We ran r²SCAN and PBEsol+U on monoclinic MnSe5Zn4 [Cm] and found that its frequency of the strongest IR mode is 200 1/cm, its intensity of the strongest IR band is 304 km/mol, its IR intensity summed over all modes is 1707 km/mol and its maximum polar LO phonon wavenumber is 249 1/cm.
When tetragonal magnesium tin nitride [I-42d] is calculated with r2SCAN, the frequency of the strongest IR mode is 538 1/cm, the intensity of the strongest IR band is 1419 km/mol, the IR intensity summed over all modes is 3489 km/mol and the maximum polar LO phonon wavenumber is 707 1/cm.
When Sr2GaWO6 [P21/c] is calculated with r²SCAN+U and HSE06, the frequency of the strongest IR mode is 620 1/cm, the intensity of the strongest IR band is 1209 km/mol, the IR intensity summed over all modes is 10269 km/mol and the maximum polar LO phonon wavenumber is 770 1/cm.
When rhombohedral S2Sb2Te [R3m] is calculated with r²SCAN+rVV10 and r²SCAN, the frequency of the strongest IR mode is 77 1/cm, the intensity of the strongest IR band is 4376 km/mol, the IR intensity summed over all modes is 6075 km/mol and the maximum polar LO phonon wavenumber is 254 1/cm.
When monoclinic magnesium tetrafluoroborate [C2/m] is calculated with r²SCAN+rVV10 and r²SCAN, the frequency of the strongest IR mode is 953 1/cm, the intensity of the strongest IR band is 1323 km/mol, the IR intensity summed over all modes is 4848 km/mol and the maximum polar LO phonon wavenumber is 1320 1/cm.
When TlBiTe2 [R-3m] is calculated with r²SCAN+rVV10 and r²SCAN, the frequency of the strongest IR mode is 57 1/cm, the intensity of the strongest IR band is 1560 km/mol, the IR intensity summed over all modes is 2006 km/mol and the maximum polar LO phonon wavenumber is 130 1/cm.
When K4IrO4 [C2/m] is calculated with r²SCAN and HSE06, the frequency of the strongest IR mode is 580 1/cm, the intensity of the strongest IR band is 1344 km/mol, the IR intensity summed over all modes is 3779 km/mol and the maximum polar LO phonon wavenumber is 689 1/cm.
When monoclinic BaO6 [C2/c] is calculated with PBEsol, the frequency of the strongest IR mode is 1210 1/cm, the intensity of the strongest IR band is 1650 km/mol, the IR intensity summed over all modes is 3227 km/mol and the maximum polar LO phonon wavenumber is 1253 1/cm.
When monoclinic BaFe4LuO7 [P21] is calculated with r²SCAN+U and HSE06, the frequency of the strongest IR mode is 345 1/cm, the intensity of the strongest IR band is 853 km/mol, the IR intensity summed over all modes is 8855 km/mol and the maximum polar LO phonon wavenumber is 650 1/cm.
We ran r²SCAN+rVV10 and HSE06 on tetragonal Ba2S6U [P42/nmc] and found that its frequency of the strongest IR mode is 274 1/cm, its intensity of the strongest IR band is 1167 km/mol, its IR intensity summed over all modes is 3388 km/mol and its maximum polar LO phonon wavenumber is 507 1/cm.
When orthorhombic tantalum pentoxide [Cmcm] is calculated with r2SCAN, the frequency of the strongest IR mode is 533 1/cm, the intensity of the strongest IR band is 2757 km/mol, the IR intensity summed over all modes is 9238 km/mol and the maximum polar LO phonon wavenumber is 931 1/cm.
We ran r2SCAN on MgO [Fm-3m] and found that its frequency of the strongest IR mode is 399 1/cm, its intensity of the strongest IR band is 1187 km/mol, its IR intensity summed over all modes is 1187 km/mol and its maximum polar LO phonon wavenumber is 719 1/cm. Experimentally, it has a zone-centre LO phonon of 728 cm⁻¹.
When YNbO4 [P2/c] is calculated with r2SCAN, the frequency of the strongest IR mode is 659 1/cm, the intensity of the strongest IR band is 1382 km/mol, the IR intensity summed over all modes is 6682 km/mol and the maximum polar LO phonon wavenumber is 842 1/cm.
We ran r²SCAN+rVV10 and r²SCAN on monoclinic PdSe3Si [C2/m] and found that its frequency of the strongest IR mode is 348 1/cm, its intensity of the strongest IR band is 392 km/mol, its IR intensity summed over all modes is 779 km/mol and its maximum polar LO phonon wavenumber is 467 1/cm.
We ran r²SCAN+U and HSE06 on monoclinic CaF5W [C2/c] and found that its frequency of the strongest IR mode is 490 1/cm, its intensity of the strongest IR band is 690 km/mol, its IR intensity summed over all modes is 1997 km/mol and its maximum polar LO phonon wavenumber is 625 1/cm.
We ran r²SCAN+U and HSE06 on cubic zinc chromite [Fd-3m] and found that its frequency of the strongest IR mode is 489 1/cm, its intensity of the strongest IR band is 3195 km/mol, its IR intensity summed over all modes is 4425 km/mol and its maximum polar LO phonon wavenumber is 716 1/cm.
When monoclinic As4F18Fe [P21/c] is calculated with r²SCAN+U+rVV10 and HSE06, the frequency of the strongest IR mode is 510 1/cm, the intensity of the strongest IR band is 578 km/mol, the IR intensity summed over all modes is 5069 km/mol and the maximum polar LO phonon wavenumber is 777 1/cm.
When monoclinic sodium titanium pyrophosphate [P21/c] is calculated with r²SCAN+U and HSE06, the frequency of the strongest IR mode is 1092 1/cm, the intensity of the strongest IR band is 2082 km/mol, the IR intensity summed over all modes is 9365 km/mol and the maximum polar LO phonon wavenumber is 1268 1/cm.
When trigonal AgP2Se6Y [P-31c] is calculated with r²SCAN+rVV10 and r²SCAN, the frequency of the strongest IR mode is 434 1/cm, the intensity of the strongest IR band is 1207 km/mol, the IR intensity summed over all modes is 1992 km/mol and the maximum polar LO phonon wavenumber is 453 1/cm.
When Y2MgF8 [C2/m] is calculated with r2SCAN, the frequency of the strongest IR mode is 404 1/cm, the intensity of the strongest IR band is 652 km/mol, the IR intensity summed over all modes is 3330 km/mol and the maximum polar LO phonon wavenumber is 693 1/cm.
We ran r2SCAN on monoclinic AsNaO5Ti [P21/c] and found that its frequency of the strongest IR mode is 601 1/cm, its intensity of the strongest IR band is 2253 km/mol, its IR intensity summed over all modes is 9029 km/mol and its maximum polar LO phonon wavenumber is 941 1/cm.
We ran r2SCAN on monoclinic IS8Si2Tb3 [C2/c] and found that its frequency of the strongest IR mode is 557 1/cm, its intensity of the strongest IR band is 762 km/mol, its IR intensity summed over all modes is 5681 km/mol and its maximum polar LO phonon wavenumber is 584 1/cm.
When triclinic samarium borate [P-1] is calculated with r2SCAN, the frequency of the strongest IR mode is 1338 1/cm, the intensity of the strongest IR band is 1049 km/mol, the IR intensity summed over all modes is 4525 km/mol and the maximum polar LO phonon wavenumber is 1463 1/cm.
We ran r2SCAN on LaMg2H7 [P41212] and found that its frequency of the strongest IR mode is 694 1/cm, its intensity of the strongest IR band is 4466 km/mol, its IR intensity summed over all modes is 25654 km/mol and its maximum polar LO phonon wavenumber is 1324 1/cm.